DFT results

When Al3 As2 Ga5 P6 (Cm) is calculated with PET-OMat-S (machine-learned potential), the ΔEf is -0.46 eV per atom.
We ran r2SCAN+D3(BJ) on Hf1 Se4 Ta1 (P-3m1) (biaxial ε∥ = +1%, (0001) plane) and found that its unit cell dimension a is 3.657 Å, its c lattice constant is 12.38 Å, its calculated density is 7.825 g/cm3, its avg. NN distance rNN is 2.634 Å, its shortest Se nearest-neighbour distance is 2.623 Å and its d_max from Se to its first coordination shell is 2.644 Å.
When unstrained TaB2 (P6/mmm) is measured, the Debye temperature is 545 K. We ran PET-OMat-S (machine-learned potential) on AlB2-type TaB2 (P6/mmm) (on the lattice of MoB2) and found that its elastic modulus C44 is 247.5 GPa, its Hill-averaged Poisson ratio is 0.243, its polycrystalline P-wave velocity is 6.639 km/s, its transverse acoustic velocity vT in polycrystalline form is 3.868 km/s and its Debye temperature from elastic wave velocities is 618.8 K.
When In1 Pd2 Sr1 (Pmmn) is calculated with DFT-PBEsol, the cell volume per atom is 23.2 A^3/atom.
We ran HISS on Nb3W6Ta2Mo (Immm) (at 3 GPa) and found that its cell volume per atom is 16.2 A^3/atom.
We ran r2SCAN+SOC on Ag1 Al3 Cu3 (R3) and found that its theoretical bandgap is 0.00 eV.
When a nanosheet of Hf3 S4 Se2 is calculated with DFT-PBEsol, the theoretical bandgap is 0.67 eV.
When TiAl5TaFe2 (Cm) is calculated with PET-OMat-S (machine-learned potential) (remark: without LO-TO splitting), the highest phonon wavenumber at q = 0 (without LO–TO splitting) is 372 cm⁻¹.
When Ag1 Co4 Sn5 (P4/mmm) is calculated with DFT-PBEsol, the calculated density is 9.528 g/cm3, the avg. NN distance rNN is 2.720 Å, the unit cell dimension a is 3.082 Å, the c lattice constant is 17.20 Å and the mean first-shell distance at the Sn site is 2.695 Å.
When Al3 Mo2 (I4/mmm) (at 4.5 GPa) is calculated with DFT-HSE06, the cell volume per atom is 14.8 A^3/atom.
When Co5 Cu4 (I4/mmm) is calculated with PET-OMat-S (machine-learned potential) (remark: without LO-TO splitting), the highest phonon wavenumber at q = 0 (without LO–TO splitting) is 250 cm⁻¹.
When Cd1 Mg1 S1 Te1 (I-4m2) (at 6 GPa) is calculated with DFT-r2SCAN (remark: doubtful: the average over energy may be far from the value at the Fermi level itself, and can even change the other way), the average DOS within approximately ±0.2 eV of the Fermi level is 0.050 states/eV per atom.
We ran evGW0@PBEsol on N2 S1 Ti2 (Cmc21) (uniaxially strained by +2% along [001], zero transverse strain) (remark: doubtful: the step to a band edge, which was taken from another method's bands, may not hold here) and found that its theoretical bandgap is 3.03 eV.
We ran PET-OMat-S (machine-learned potential) on TaWCo4 (P-3m1) (remark: without LO-TO splitting) and found that its highest phonon wavenumber at q = 0 (without LO–TO splitting) is 378 cm⁻¹.
We ran DFT (LDA) on C4H6N2Te2Ge (Pmmn) (at 2 GPa) and found that its theoretical bandgap is 2.11 eV.
We ran DFT-HSE06 on Al1 Ga1 In6 N6 Sb2 (Cm) and found that its theoretical bandgap is 0.00 eV.
When mercurous iodide (F-43m) (at 0.5 GPa) is calculated with DFT (LDA), the average DOS within approximately ±0.2 eV of the Fermi level is 0.769 states/eV per atom and the average vF is 3.842 10⁵ m/s.
When Ba3 Ge1 O1 (Pm-3m) is calculated with LC-ωPBE, the cell volume per atom is 30.6 A^3/atom.
When Ta2Ge (I4/mmm) is calculated with DFT-PBEsol, the average DOS within approximately ±0.2 eV of the Fermi level is 0.485 states/eV per atom, the average vF is 5.371 10⁵ m/s, the Voigt–Reuss–Hill shear modulus is 96.45 GPa, the E_VRH is 249.1 GPa, the elastic modulus C11 is 300.2 GPa and the elastic modulus C12 is 152.7 GPa.
When Co2 Rh2 Ru3 (C2/m) is calculated with PBEsol+DMFT, the largest local d moment surviving at long times in the paramagnet is 0.534 Bohr magnetons, the highest instantaneous on-site magnetic moment of the d electrons is 1.607 Bohr magnetons and the m*/m_band is 1.508.
When Au2 Ni1 Sn1 (P4/mmm) is calculated with GAM, the incompressibility is 103 GPa.
We ran non-SCC DFTB+LJ (tight binding) on C16H11N3 (P-1) (at 1 GPa) and found that its theoretical bandgap is 2.42 eV.
We ran mBEEF on K1 O6 Pb1 Ti2 (C2/c) and found that its average DOS within approximately ±0.4 eV of the Fermi level is 0.193 states/eV per atom.
We ran DFT-HSE06 on Ag1 Sb1 Sn1 (P3m1) (remark: doubtful: it includes the strain energy of another functional's geometry) and found that its ΔEf is 0.16 eV per atom.